First-principles data

Crystal & Symmetry & Method & Result & expt. \\
\hline
rhombohedral Pb$_{3}$WO$_{6}$ & R3, #146 & vdW-DF-cx & mean atomic volume 15.5 Å³/atom & - \\
Ba2Ca2Fe4O9 & I4/mmm & DFT-r2SCAN & mean atomic volume 13.2 Å³/atom & - \\
triclinic (SF$_{3}$)(SOF$_{2}$)(SO$_{3}$F) & P1, #1 & DFT-r2SCAN & mean atomic volume 15.4 Å³/atom & - \\
inverse spinel Mn2FeO4 & Imma & r²SCAN+U & magnetization M 0.00 μ_B/atom & Mn2FeO4 (spinel): saturation moment per atom = 0.221 μB \\
monoclinic Hf$_{3}$TeSe$_{5}$ & Cm, #8 & DFT-HSE06 & calculated E$_{gap}$ 0.81 eV & - \\
triclinic LiMoO$_{2}$ & P$\bar{1}$, #2 & HSEsol & calculated direct gap E$_{g}$^dir 1.96 eV; volumetric mass density 6.30 g/cc & - \\
tetragonal BaTe$_{3}$ & P$\bar{4}$2$_{1}$m, #113 & HSEsol & calculated direct gap E$_{g}$^dir 1.55 eV; volumetric mass density 6.37 g/cc; formation energy with respect to competing phases -8 meV/atom & - \\
TlAlSe2 & I4/mcm & r²SCAN+rVV10 & volumetric mass density 6.25 g/cc; formation energy with respect to competing phases -71 meV/atom; energy of cohesion 3.75 eV/atom & - \\
cubic ReBe$_{2}$ & Fd$\bar{3}$m, #227 & DFT-PBE & volumetric mass density 11.48 g/cc; formation energy with respect to competing phases 11 meV/atom; energy of cohesion 5.46 eV/atom; N(E$_{F}$) 0.35 per eV per atom & ReBe2 (P63/mmc): density = 11.632 g/cm³ (X-ray density) \\
monoclinic Lu$_{2}$TaNbO$_{8}$ & P2, #3 & DFT-r2SCAN & clamped-ion permittivity ε$_{∞}$ computed with the r2SCAN functional 4.56 & - \\
hexagonal LiBaBi & P6$_{3}$/mmc, #194 & r²SCAN+rVV10 & volumetric mass density 5.92 g/cc; formation energy with respect to competing phases -70 meV/atom; energy of cohesion 3.17 eV/atom & - \\
orthorhombic ZrPtAl & Pnma, #62 & DFT-r2SCAN & B$_{0}$ 165 GPa & - \\